Computed values

| compound | space group | case | functional | remark | result |
|---|---|---|---|---|---|
| hexagonal Sn2InFe3 | P6/mmm, No. 191 | - | DFT-r2SCAN | - | net moment 0.00 μB/atom |
| orthorhombic Ga3Ba3Si | Imm2, No. 44 | - | DFT-r2SCAN | the magnetic order is undecided | largest atomic moment 0.08 μB; magnetisation 0.03 T; size of the spin polarisation at Fermi level 16 % |
| Ag3Pb2Cl7 | Cmc21 | (401) surface | r2SCAN+rVV10 | perhaps lowered by a distortion | surface energy 0.33 J/m2 |
| RaTa7O9 | P4/mmm | - | the bands' velocities (r2SCAN, with PBEsol's spin-orbit correction) | - | plasma energy in r2SCAN, with any correction for spin-orbit coupling 2.78 eV |
| orthorhombic MnAg2SiSe4 | Pmn21, No. 31 | (010) surface | DFT-r2SCAN | - | surface energy 0.17 J/m2 |
| MnCo5Ga4 | R-3m | - | DFT-r2SCAN | the magnetic order is undecided | net moment 0.00 μB/atom |
| rhombohedral LaTlSe2 | R-3m, No. 166 | - | G0W0 from r2SCAN (with r2SCAN's spin-orbit coupling added) | - | calculated least direct gap by G0W0 with spin-orbit coupling 2.75 eV; calculated excess of the least direct gap over the band gap by G0W0 with spin-orbit coupling 0.36 eV |
| orthorhombic Co4MnTh | Cmmm, No. 65 | (131) surface | DFT-r2SCAN | - | work function 3.81 eV |
| hexagonal W3Hg2O8 | P63mc, No. 186 | - | r2SCAN+U | - | volume 12.9 Å³/atom |
| orthorhombic Co6FeTi5 | Immm, No. 71 | - | DFT-r2SCAN | - | net moment 0.76 μB/atom |
| hexagonal CdSHI | P63mc, No. 186 | - | r2SCAN+rVV10 | - | net moment 0.00 μB/atom |
| tetragonal ordered Mg0.5Hg0.5Te | I-42d, No. 122 | - | DFT-r2SCAN | - | net moment 0.00 μB/atom |